Computed values

With LAK with a full core hole on r2SCAN geometries, we obtain for an O atom (neighbours Zn at 1.93 Å (which has 3 O), Zn at 2.02 Å (4 O), In at 2.10 Å (5 O), In at 2.25 Å (6 O); 2.25 Å from the defect) at an O vacancy (charge +2; the missing O was bonded to 1 In and 3 Zn; nearest metals Zn at 1.9 Å, Zn at 2.1 Å, In at 2.6 Å, Zn at 2.9 Å and Ga at 3.3 Å) in a-InGaZnO4 (cooling rate 270 K/ps) (smeared by 1 eV, energy axis anchored to the peak position measured for ZnO) (remark: such values missed their lab check; a learned potential made the glass; includes a lasting rearrangement of the glass) an O K-edge absorption onset at a cross section of 0.25 Mb of 531.88 eV, a center of gravity of the O K-edge absorption from 528 to 548 eV of 538.33 eV, an O K-edge XAS peak position (1st of 4 peaks) of 533.3 eV, an O K-edge XAS peak position (peak 2 of 4) of 535.9 eV, an oxygen K-edge NEXAFS peak position (3rd peak out of 4) of 537.3 eV and an O K-edge XAS peak position (4th of 4 peaks) of 542.6 eV.